Computed values

Within optB88-vdW, Mo₃V₄Ti [P4/mmm, tetragonal] is found to have an average DOS within approximately ±0.2 eV of the Fermi level of 1.310 states/eV per atom.

Within DFT (PBEsol), Sc₂GeSe₄ [C2/m, monoclinic] is found to have an E_f of -1.26 eV/atom.

Within r2SCAN+SOC, Nb₃N [R3̄c, rhombohedral] is found to have an atomic volume of 14.9 Å3/atom.

GaAl3B2P6 [P3m1] was studied in r2SCAN+D3(BJ), where its hole conductivity effective mass (directional harmonic mean) equals 0.377 m_e.

NbW₃ [Pm3̄n, cubic] was studied in MACE-MPA-0 (machine-learned potential), where its E_f equals 0.20 eV/atom.

Within HSE06 hybrid DFT, Mg2HgZn2Se5 [I-4m2] (at 0.5 GPa) is found to have a calculated direct band gap of 1.931 eV.

CaTiTeO6 [P312] was studied in r2SCAN meta-GGA, where its E_f equals -2.45 eV/atom.

Within DFT (PBEsol), MgGa2 [R-3m] is found to have a lowest zone-centre optic mode frequency (negative when imaginary) of 135.4 cm^-1.

Al₃MnTiHf₂ [P6mm, hexagonal] (-2% axial strain in the [112̄0] direction) was studied in MACE-MPA-0 (machine-learned potential), where its lowest zone-centre optic mode frequency (negative when imaginary) equals 92.95 cm^-1.

Within HSE06 hybrid DFT, Sr₄As₂ClBr [P2/m, monoclinic] (+1% isotropic strain within the (100) plane) is found to have a calculated direct band gap of 2.062 eV.

Within rigid-ion Morse (force field), ZnMg₅O₆ [P4̄m2, tetragonal] is found to have an atomic volume of 14.9 Å3/atom.

Within MACE-MPA-0 (machine-learned potential), Ti3InN [Pm-3m] (+1.5% uniaxial strain along [001]) (remark: without LO-TO splitting) is found to have a highest-frequency Γ mode without LO–TO splitting of 366 cm^-1.

Within DFT (PBEsol), Y3Sc2Ga2N7 [R-3m] is found to have an E_f of -1.34 eV/atom.

VIr [Pmma] (on the lattice of CrIr) was studied in HSE06 hybrid DFT, where its calculated VBM–CBM gap equals 0.00 eV.

N [P-1] was studied in BEEF-vdW, where its lowest zone-centre optic mode frequency (negative when imaginary) equals 62.82 cm^-1.

AgNi₃N [Pm3̄m, cubic] was studied in HSE06 hybrid DFT, where its average DOS within approximately ±0.2 eV of the Fermi level equals 0.297 states/eV per atom, its DOS spin polarization near E_F equals -23.93 % and its maximum site-projected spin moment equals 0.540 μB.